## AgCaSr (I4mm, tetragonal), neutral Ca-site vacancy, 27-atom supercell
DFT (r2SCAN) results
electronic density of states near the Fermi level (within about 0.4 eV): 0.836 states/eV per atom